Formula	System	Method	Remark	²⁷Al Fermi contact coupling A_iso [MHz]	²⁷Al dipolar hyperfine coupling b (A_∥ = a_iso + 2b) [MHz]
wurtzite aluminum nitride	Ca_Al-Si_Al pair, charge +1, spin 1/2, about C1 symmetry, nucleus: Al with 4 N at 1.86 to 1.94 Å, 1.94 Å from the atom with the most spin	DD-PBE0 on HSE06 geometries	the isotropic part lacks core polarization	-21.4	0.95
alpha-alumina	Ge_Al-O_i pair, charge 0, spin 1/2, about C1 symmetry, nucleus: Al with 7 O at 1.85 to 2.15 Å, 1.87 Å from the atom with the most spin	PBEsol on HSE06 geometries	this charge is never the stable one; the isotropic part lacks core polarization	-21.3	0.95